crystal; system; theory; remark; core-level N 1s binding energy (from the vacuum level of the adsorbate-free surface, calibrated to one measured line) [eV]; core-level N 1s binding-energy shift (relative to the substrate's own line) [eV]
amorphous Si3N4 with 4.3 NH2 and 4.3 NH per nm²; "surface N atom (bonded to 2 H and Si, and to Zr of the adsorbate; donating 2 H bonds to N; 0.8 Å below the adsorbate-free surface's top heavy atom) beside intact adsorbed Zr(NMe2)4, coverage 0.86 per nm²"; PBEsol ΔSCF on r2SCAN+rVV10 geometries; "its lab check passed, but had no case like this; one small patch, and a learned potential made the glass; the surface is metastable, as it has a lower form; partly dissociated, with a bond stretched by over 18%; a bond of the surface opens"; 402.33; 1.16